[r2SCAN meta-GGA] nickel monoaluminide [Pm3̄m, cubic], iodine hopping between interstitial positions, kick-out geometry at rest (I replaces Al, which is ejected), at the highest saddle point of 3D diffusion, nearest neighbours 8 Ni + 6 Al, Al and Ni host atoms relaxed off their sites: ħω_min of the three I normal modes (frozen host) = 16 meV, ħω_2 of I in the frozen host (ω_1 ≤ ω_2 ≤ ω_3) = 16 meV, ħω_max of the three I modes (fixed host) = 20 meV